Computed values

tetragonal (P42/nmc) HfO2 with Y on 6.25% of the cation sites and Nb on 6.25% of the cation sites, clamped to the polar phase's (001) plane at -2% biaxial strain, in its own lowest orientation, one quasi-random Hf28Y2Nb2O64 cell
functional: PBEsol
remark: not checked against measurements; the tetragonal cell is distorted, and is tetragonal only on average
tr(ε_∞)/3: 5.16

wurtzite AlN, As at an interstitial site (As(i)), charge state -1, free-carrier scattering neglected, directionally averaged
functional: HSE06 (partly with r2SCAN force constants) + T-matrix and Boltzmann transport
remark: the same calculation in r2SCAN missed its lab check on dopants that give free carriers; the defect's scattering is probably a little low; rough, as a distortion around the defect is nearly unstable
lattice thermal conductivity κ_L (300 K, 1e17 defects/cm³): 335 W/(m·K)
phonon thermal conductivity at 300 K and a defect density of 1 × 10¹⁸ cm⁻³: 306 W/(m·K)
lattice thermal conductivity κ_l (300 K, 1e19 defects/cm³): 205 W/(m·K)
κ_L at 300 K with 1 × 10²⁰ defects/cm³: 71.9 W/(m·K)

thermal ALD cycle Mo(CO)6 / purge / N2H4 / purge for Mo on Mo(110), doses: 10 Pa for 2 s then 100 Pa for 10 s, with 5 s purges
functional: a mean-field microkinetic model on RPBE//rev-vdW-DF2 (worse than guessing on published processes)
remark: this model missed its lab check; the model has no sink for the precursor's carbon, so any that stays limits growth; saturation is unsure, as dense layers rebuild the surface; unlimited, CVD-like growth from an endless supply of gas, with solid Mo2C favoured
net Mo GPC at 400 °C: 1200 atoms/nm²

amorphous InGaZnO4 (cooled at 270 K/ps), Ga atom (bonded to 5 O at 1.86 to 2.19 Å), defect-free, quenched sample 2
functional: HSE06 on r2SCAN geometries
remark: such values missed their lab check; a learned potential made the glass
nuclear quadrupole coupling constant C_Q of ⁷¹Ga: 20.7 MHz